Computed values

Crystal  Symmetry  Theory  Result
monoclinic KCrCl$_{3}$  P2$_{1}$/c  r²SCAN+rVV10  total magnetic moment per atom 0.00 μB per atom
AcNiSn2  Cmcm  DFT-r2SCAN  V/N 24.9 Å³/atom
rhombohedral LiTaWO$_{6}$  R3  DFT-r2SCAN  density 6.84 g/cm^3; energy above the convex hull of competing phases 101 meV per atom; cohesive energy per atom 6.41 eV atom⁻¹
orthorhombic Ba$_{2}$BeP$_{2}$  Ibam  DFT-r2SCAN  V/N 26.9 Å³/atom